Simulation summary

formula  method  remark  result
amorphous Si35Te65  r²SCAN+rVV10  a learned potential made the glass  harmonic heat capacity at 100 K 0.174 J g⁻¹ K⁻¹; harmonic heat capacity at 150 K 0.207 J g⁻¹ K⁻¹; harmonic heat capacity at 200 K 0.227 J g⁻¹ K⁻¹; harmonic heat capacity at 250 K 0.240 J g⁻¹ K⁻¹; harmonic heat capacity at room temperature 0.247 J g⁻¹ K⁻¹; harmonic heat capacity at 400 K 0.256 J g⁻¹ K⁻¹
a-Al₀.₄₁Si₀.₃₅Ba₀.₂₄O₁.₅₅  r²SCAN+rVV10  a learned potential made the glass  harmonic heat capacity at 100 K 0.221 J g⁻¹ K⁻¹; harmonic heat capacity at 150 K 0.325 J g⁻¹ K⁻¹; harmonic heat capacity at 200 K 0.410 J g⁻¹ K⁻¹; harmonic heat capacity at 250 K 0.480 J g⁻¹ K⁻¹; harmonic heat capacity at room temperature 0.537 J g⁻¹ K⁻¹; harmonic heat capacity at 400 K 0.620 J g⁻¹ K⁻¹
a-Ge₀.₄₃As₀.₁₇Se₀.₄  r²SCAN+rVV10  a learned potential made the glass  harmonic heat capacity at 500 K 0.324 J g⁻¹ K⁻¹; harmonic heat capacity at 600 K 0.325 J g⁻¹ K⁻¹
amorphous Sb47Ge23Te30  r²SCAN+rVV10  a learned potential made the glass  harmonic heat capacity at 100 K 0.177 J g⁻¹ K⁻¹; harmonic heat capacity at 150 K 0.199 J g⁻¹ K⁻¹; harmonic heat capacity at 200 K 0.208 J g⁻¹ K⁻¹; harmonic heat capacity at 250 K 0.213 J g⁻¹ K⁻¹; harmonic heat capacity at room temperature 0.216 J g⁻¹ K⁻¹; harmonic heat capacity at 400 K 0.219 J g⁻¹ K⁻¹
amorphous W₀.₅₁Y₀.₂Al₀.₁₇Ta₀.₁₂ alloy  r2SCAN meta-GGA  a learned potential made the glass; some cells are partly ordered  harmonic heat capacity at 500 K 0.177 J g⁻¹ K⁻¹; harmonic heat capacity at 600 K 0.178 J g⁻¹ K⁻¹
a-ZrHfOx (Zr:Hf = 93:7)  r²SCAN+rVV10  a learned potential made the glass  harmonic heat capacity at 500 K 0.518 J g⁻¹ K⁻¹; harmonic heat capacity at 600 K 0.535 J g⁻¹ K⁻¹
a-Zn₀.₅₄In₀.₂₂Sn₀.₁₉Ga₀.₀₅O₁.₃₃  r²SCAN+rVV10  a learned potential made the glass  harmonic heat capacity at 100 K 0.196 J g⁻¹ K⁻¹; harmonic heat capacity at 150 K 0.281 J g⁻¹ K⁻¹; harmonic heat capacity at 200 K 0.345 J g⁻¹ K⁻¹; harmonic heat capacity at 250 K 0.392 J g⁻¹ K⁻¹; harmonic heat capacity at room temperature 0.425 J g⁻¹ K⁻¹; harmonic heat capacity at 400 K 0.467 J g⁻¹ K⁻¹
a-Ge₀.₁₃Sb₀.₀₉Te₀.₇₁Se₀.₀₇  r²SCAN+rVV10  a learned potential made the glass  harmonic heat capacity at 500 K 0.212 J g⁻¹ K⁻¹; harmonic heat capacity at 600 K 0.213 J g⁻¹ K⁻¹
amorphous Ni₀.₄₄Pt₀.₃₁B₀.₁₈P₀.₀₇ alloy  r2SCAN meta-GGA  a learned potential made the glass  harmonic heat capacity at 100 K 0.149 J g⁻¹ K⁻¹; harmonic heat capacity at 150 K 0.191 J g⁻¹ K⁻¹; harmonic heat capacity at 200 K 0.217 J g⁻¹ K⁻¹; harmonic heat capacity at 250 K 0.233 J g⁻¹ K⁻¹; harmonic heat capacity at room temperature 0.244 J g⁻¹ K⁻¹; harmonic heat capacity at 400 K 0.256 J g⁻¹ K⁻¹
a-Sb₀.₃Te₀.₃₈Se₀.₃₂  r²SCAN+rVV10  a learned potential made the glass  harmonic heat capacity at 500 K 0.224 J g⁻¹ K⁻¹; harmonic heat capacity at 600 K 0.224 J g⁻¹ K⁻¹
a-Ge₀.₁₆Si₀.₂₄Se₀.₁₆S₀.₄₄  r²SCAN+rVV10  a learned potential made the glass  harmonic heat capacity at 500 K 0.521 J g⁻¹ K⁻¹; harmonic heat capacity at 600 K 0.530 J g⁻¹ K⁻¹
amorphous Ga50In27Sn23 oxide  r²SCAN+rVV10  a learned potential made the glass  harmonic heat capacity at 500 K 0.490 J g⁻¹ K⁻¹; harmonic heat capacity at 600 K 0.506 J g⁻¹ K⁻¹
a-Ti₀.₃₅Te₀.₆₅O₂  r²SCAN+rVV10  a learned potential made the glass  harmonic heat capacity at 500 K 0.508 J g⁻¹ K⁻¹; harmonic heat capacity at 600 K 0.525 J g⁻¹ K⁻¹
a-Si₀.₅₂B₀.₃Ca₀.₁La₀.₀₈O₁.₇₁  r²SCAN+rVV10  a learned potential made the glass  harmonic heat capacity at 100 K 0.266 J g⁻¹ K⁻¹; harmonic heat capacity at 150 K 0.396 J g⁻¹ K⁻¹; harmonic heat capacity at 200 K 0.504 J g⁻¹ K⁻¹; harmonic heat capacity at 250 K 0.594 J g⁻¹ K⁻¹; harmonic heat capacity at room temperature 0.670 J g⁻¹ K⁻¹; harmonic heat capacity at 400 K 0.788 J g⁻¹ K⁻¹
amorphous Co–Nb alloy (80 at.% Co and 20 at.% Nb)  r2SCAN meta-GGA  a learned potential made the glass  harmonic heat capacity at 500 K 0.369 J g⁻¹ K⁻¹; harmonic heat capacity at 600 K 0.372 J g⁻¹ K⁻¹
a-Ta₀.₄₈Hf₀.₄Si₀.₁₂O₂.₂₄  r²SCAN+rVV10  a learned potential made the glass  harmonic heat capacity at 100 K 0.127 J g⁻¹ K⁻¹; harmonic heat capacity at 150 K 0.186 J g⁻¹ K⁻¹; harmonic heat capacity at 200 K 0.233 J g⁻¹ K⁻¹; harmonic heat capacity at 250 K 0.270 J g⁻¹ K⁻¹; harmonic heat capacity at room temperature 0.297 J g⁻¹ K⁻¹; harmonic heat capacity at 400 K 0.334 J g⁻¹ K⁻¹
amorphous C76H13Si11 at 2.675 g/cm³  r²SCAN+rVV10  a learned potential made the glass  harmonic heat capacity at 500 K 1.22 J g⁻¹ K⁻¹; harmonic heat capacity at 600 K 1.38 J g⁻¹ K⁻¹
a-Sb₀.₅₇S₀.₄₃  r²SCAN+rVV10  a learned potential made the glass  harmonic heat capacity at 100 K 0.205 J g⁻¹ K⁻¹; harmonic heat capacity at 150 K 0.245 J g⁻¹ K⁻¹; harmonic heat capacity at 200 K 0.265 J g⁻¹ K⁻¹; harmonic heat capacity at 250 K 0.277 J g⁻¹ K⁻¹; harmonic heat capacity at room temperature 0.283 J g⁻¹ K⁻¹; harmonic heat capacity at 400 K 0.290 J g⁻¹ K⁻¹
a-Zn₀.₄B₀.₂₄Ge₀.₁₈Si₀.₁₈O₁.₄₈  r²SCAN+rVV10  a learned potential made the glass  harmonic heat capacity at 100 K 0.250 J g⁻¹ K⁻¹; harmonic heat capacity at 150 K 0.361 J g⁻¹ K⁻¹; harmonic heat capacity at 200 K 0.450 J g⁻¹ K⁻¹; harmonic heat capacity at 250 K 0.521 J g⁻¹ K⁻¹; harmonic heat capacity at room temperature 0.579 J g⁻¹ K⁻¹; harmonic heat capacity at 400 K 0.664 J g⁻¹ K⁻¹
amorphous Fe₀.₈₂₆Cu₀.₀₁Si₀.₀₃₁B₀.₁₃₃ alloy  r2SCAN meta-GGA  a learned potential made the glass  harmonic heat capacity at 100 K 0.232 J g⁻¹ K⁻¹; harmonic heat capacity at 150 K 0.331 J g⁻¹ K⁻¹; harmonic heat capacity at 200 K 0.388 J g⁻¹ K⁻¹; harmonic heat capacity at 250 K 0.423 J g⁻¹ K⁻¹; harmonic heat capacity at room temperature 0.445 J g⁻¹ K⁻¹; harmonic heat capacity at 400 K 0.470 J g⁻¹ K⁻¹
amorphous W₀.₇₆La₀.₂₄ alloy  r2SCAN meta-GGA  a learned potential made the glass; the alloy has partly unmixed  harmonic heat capacity at 100 K 0.112 J g⁻¹ K⁻¹; harmonic heat capacity at 150 K 0.128 J g⁻¹ K⁻¹; harmonic heat capacity at 200 K 0.135 J g⁻¹ K⁻¹; harmonic heat capacity at 250 K 0.138 J g⁻¹ K⁻¹; harmonic heat capacity at room temperature 0.140 J g⁻¹ K⁻¹; harmonic heat capacity at 400 K 0.142 J g⁻¹ K⁻¹
a-Nb₀.₇₂Ge₀.₁₄Zr₀.₁₄O₂.₃₆  r²SCAN+rVV10  a learned potential made the glass  harmonic heat capacity at 100 K 0.201 J g⁻¹ K⁻¹; harmonic heat capacity at 150 K 0.303 J g⁻¹ K⁻¹; harmonic heat capacity at 200 K 0.381 J g⁻¹ K⁻¹; harmonic heat capacity at 250 K 0.440 J g⁻¹ K⁻¹; harmonic heat capacity at room temperature 0.484 J g⁻¹ K⁻¹; harmonic heat capacity at 400 K 0.542 J g⁻¹ K⁻¹
a-Zr₀.₅₅Si₀.₃₆Ta₀.₀₉O₂.₀₄  r²SCAN+rVV10  a learned potential made the glass  harmonic heat capacity at 500 K 0.592 J g⁻¹ K⁻¹; harmonic heat capacity at 600 K 0.619 J g⁻¹ K⁻¹
amorphous Sb19Ge16Se43Te22  r²SCAN+rVV10  a learned potential made the glass  harmonic heat capacity at 500 K 0.254 J g⁻¹ K⁻¹; harmonic heat capacity at 600 K 0.255 J g⁻¹ K⁻¹
amorphous Co₀.₇₅Ti₀.₀₅B₀.₂ alloy  r2SCAN meta-GGA  a learned potential made the glass  harmonic heat capacity at 100 K 0.230 J g⁻¹ K⁻¹; harmonic heat capacity at 150 K 0.325 J g⁻¹ K⁻¹; harmonic heat capacity at 200 K 0.382 J g⁻¹ K⁻¹; harmonic heat capacity at 250 K 0.418 J g⁻¹ K⁻¹; harmonic heat capacity at room temperature 0.442 J g⁻¹ K⁻¹; harmonic heat capacity at 400 K 0.469 J g⁻¹ K⁻¹
amorphous B2O3  r²SCAN+rVV10  a learned potential made the glass  harmonic heat capacity at 500 K 1.24 J g⁻¹ K⁻¹; harmonic heat capacity at 600 K 1.36 J g⁻¹ K⁻¹
a-Ge₀.₈₄Pb₀.₁₆O₁.₈₄  r²SCAN+rVV10  a learned potential made the glass  harmonic heat capacity at 100 K 0.193 J g⁻¹ K⁻¹; harmonic heat capacity at 150 K 0.270 J g⁻¹ K⁻¹; harmonic heat capacity at 200 K 0.329 J g⁻¹ K⁻¹; harmonic heat capacity at 250 K 0.377 J g⁻¹ K⁻¹; harmonic heat capacity at room temperature 0.413 J g⁻¹ K⁻¹; harmonic heat capacity at 400 K 0.465 J g⁻¹ K⁻¹
amorphous In88Si12 oxide  r²SCAN+rVV10  a learned potential made the glass  harmonic heat capacity at 100 K 0.172 J g⁻¹ K⁻¹; harmonic heat capacity at 150 K 0.248 J g⁻¹ K⁻¹; harmonic heat capacity at 200 K 0.305 J g⁻¹ K⁻¹; harmonic heat capacity at 250 K 0.348 J g⁻¹ K⁻¹; harmonic heat capacity at room temperature 0.379 J g⁻¹ K⁻¹; harmonic heat capacity at 400 K 0.419 J g⁻¹ K⁻¹
a-Zn₀.₇₅Hf₀.₂₅O₁.₂₅  r²SCAN+rVV10  a learned potential made the glass  harmonic heat capacity at 100 K 0.186 J g⁻¹ K⁻¹; harmonic heat capacity at 150 K 0.263 J g⁻¹ K⁻¹; harmonic heat capacity at 200 K 0.321 J g⁻¹ K⁻¹; harmonic heat capacity at 250 K 0.363 J g⁻¹ K⁻¹; harmonic heat capacity at room temperature 0.393 J g⁻¹ K⁻¹; harmonic heat capacity at 400 K 0.430 J g⁻¹ K⁻¹
amorphous hafnium lutetium oxynitride (Lu/(Hf+Lu) = 0.3, N/(N+O) = 0.5)  r²SCAN+rVV10  a learned potential made the glass  harmonic heat capacity at 500 K 0.279 J g⁻¹ K⁻¹; harmonic heat capacity at 600 K 0.287 J g⁻¹ K⁻¹
a-Fe63Co13Ta10B14  r2SCAN meta-GGA  a learned potential made the glass  harmonic heat capacity at 100 K 0.197 J g⁻¹ K⁻¹; harmonic heat capacity at 150 K 0.270 J g⁻¹ K⁻¹; harmonic heat capacity at 200 K 0.311 J g⁻¹ K⁻¹; harmonic heat capacity at 250 K 0.335 J g⁻¹ K⁻¹; harmonic heat capacity at room temperature 0.351 J g⁻¹ K⁻¹; harmonic heat capacity at 400 K 0.369 J g⁻¹ K⁻¹
amorphous Si72Y21Al7 oxynitride with 72% N  r²SCAN+rVV10  a learned potential made the glass  harmonic heat capacity at 500 K 0.778 J g⁻¹ K⁻¹; harmonic heat capacity at 600 K 0.827 J g⁻¹ K⁻¹